{"compound": "CaRh3B2", "space_group": "P6/mmm, hexagonal", "system": "r2SCAN structure", "method": "PBEsol", "Fermi velocity averaged over the Fermi surface [×10⁵ m/s]": 6.34}
{"compound": "InTaS2", "space_group": "P63/mmc, hexagonal", "system": "r2SCAN structure", "method": "HSE06", "remark": "without dispersion, so weakly bound layers or chains may lie too far apart", "Fermi velocity averaged over the Fermi surface [×10⁵ m/s]": 5.80}
{"compound": "Y2RhSi3", "space_group": "P63/mmc, hexagonal", "system": "r2SCAN structure", "method": "PBEsol", "Fermi velocity averaged over the Fermi surface [×10⁵ m/s]": 4.80}
{"compound": "Sr2Nb5O9", "space_group": "P4/mmm, tetragonal", "system": "r2SCAN structure", "method": "HSE06", "Fermi velocity averaged over the Fermi surface [×10⁵ m/s]": 6.87}